DFT results

an 8-layer stack of WS2 in AbA BcB CaC AbA BcB CaC AbA BcB stacking (sites lettered from the bottom, anions in capitals) was studied in rev-vdW-DF2 (remark: not checked against measurements), where its van der Waals gap between the facing atomic planes of layers 7 and 8 from the bottom equals 3.051 Å.